DFT results

YRh4Ga2Al in R-3m / HSEsol / average DOS within approximately ±0.4 eV of the Fermi level 0.204 states/eV per atom
Rh$_2$Ag$_3$AuZn$_6$ in I4mm / r2SCAN meta-GGA / average DOS within approximately ±0.4 eV of the Fermi level 0.245 states/eV per atom / Hill shear modulus 44.48 GPa / Young's modulus (Voigt–Reuss–Hill average) 119.5 GPa / E$_{mix}$ (ref. RhAu$_2$Zn$_3$ and RhAg$_2$Zn$_3$, both P4/mmm) -8.188 meV per atom / Poisson's ratio (Hill) 0.344 / longitudinal sound velocity v$_l$ (polycrystalline) 4.225 km/s
Zr$_2$TaSe$_6$, neutral Ta antisite on the Zr site in a sheet, 36-atom cell / r2SCAN meta-GGA / average DOS within approximately ±0.4 eV of the Fermi level 0.387 states/eV per atom
ZrZn3 in Pm-3m, neutral Zn-on-Zr antisite, 32-atom cell / DFT-LDA / average DOS within approximately ±0.4 eV of the Fermi level 0.626 states/eV per atom
La$_8$As$_3$P$_3$N in R$\bar{3}$m, neutral P monovacancy, 30-atom cell / HSE06 hybrid DFT / average DOS within approximately ±0.4 eV of the Fermi level 0.557 states/eV per atom
Ca$_2$La$_3$Sn$_3$ in P6$_3$/mcm / optPBE-vdW / average DOS within approximately ±0.4 eV of the Fermi level 0.560 states/eV per atom
YNbAsO in P4/nmm, neutral Y antisite on the Nb site, 32-atom cell / HSE06 hybrid DFT / average DOS within approximately ±0.4 eV of the Fermi level 0.311 states/eV per atom
Y$_3$Mn$_2$Ge$_7$ in P2/m, neutral Mn monovacancy, 24-atom cell / HSE12 / average DOS within approximately ±0.4 eV of the Fermi level 0.332 states/eV per atom / DOS spin polarization near E$_F$ -21.33 % / cell spin magnetic moment 10.05 μ_B / largest local spin magnetic moment μ$_{spin}$ 3.874 μ_B
Nb$_2$WMoSi$_8$ in Cmm2 / BEEF-vdW / average DOS within approximately ±0.4 eV of the Fermi level 0.265 states/eV per atom
η2-AlCu in C2/m, substitutional Pd on the Cu site (site 2 of 3), 1 in 15 / v2-sregTM / average DOS within approximately ±0.4 eV of the Fermi level 0.203 states/eV per atom
Sr$_2$Au$_5$Al$_5$ in Pmmm, substitutional Pd on the Au site (next to 6 Al), 1 in 10 / DFT (PBEsol) / average DOS within approximately ±0.4 eV of the Fermi level 0.399 states/eV per atom
WCr$_4$Al in F$\bar{4}$3m, substitutional Co on the Cr site, 1 in 16 / HSE06 hybrid DFT / average DOS within approximately ±0.4 eV of the Fermi level 0.499 states/eV per atom
Ba2CaAu in P4/mmm / r2SCAN+SOC / average DOS within approximately ±0.4 eV of the Fermi level 0.976 states/eV per atom
Hf$_4$NiGe$_4$ in C2/m, substitutional vanadium on the Hf site (14-fold site), 1 in 12 / HISS / average DOS within approximately ±0.4 eV of the Fermi level 0.325 states/eV per atom
Ta3ReSe8 in Imm2, As incorporated on the Se sublattice (site 3 of 4), 6.25% As / v2-sregTM (remark: doubtful: the cells may differ in a second way, such as a distortion that only some of them made, so their differences needn't come from the stated change) / average DOS within approximately ±0.4 eV of the Fermi level 0.378 states/eV per atom
RuPt$_4$NiGe$_4$ in Amm2 / DFT (PBEsol) / average DOS within approximately ±0.4 eV of the Fermi level 0.477 states/eV per atom
inverse perovskite La$_3$InO / DFT (PBEsol) / average DOS within approximately ±0.4 eV of the Fermi level 0.693 states/eV per atom
beta-Ti3Au in Pm-3n, Cd substituting for Au, 1 in 16 / r2SCAN meta-GGA / average DOS within approximately ±0.4 eV of the Fermi level 0.977 states/eV per atom
ZrTa$_2$Ir$_9$ in P4/mmm, neutral Ir monovacancy (site 3 of 4), 24-atom cell / AM05 / average DOS within approximately ±0.4 eV of the Fermi level 0.613 states/eV per atom
Ba$_2$LaTi$_2$O$_7$ in I4/mmm / optB88-vdW+U / average DOS within approximately ±0.4 eV of the Fermi level 0.327 states/eV per atom
TiSi$_4$TaC$_6$ in P3m1, substitutional Ge on the Si site (site 1 of 4), 1 in 16 / DFT (PBEsol) / average DOS within approximately ±0.4 eV of the Fermi level 0.177 states/eV per atom
TiPd$_4$Al$_3$ in R$\bar{3}$m, substitutional Sn on the Al site (site 1 of 2), 1 in 12 / r2SCAN meta-GGA / average DOS within approximately ±0.4 eV of the Fermi level 0.493 states/eV per atom
Mg$_3$PtPd$_2$Zn$_3$ in P$\bar{6}$2m, neutral Mg monovacancy, 27-atom cell / vdW-DF-cx / average DOS within approximately ±0.4 eV of the Fermi level 0.343 states/eV per atom
RuPtO$_4$ in I4$_1$md, neutral Pt monovacancy, 24-atom cell / MN15-L / average DOS within approximately ±0.4 eV of the Fermi level 0.494 states/eV per atom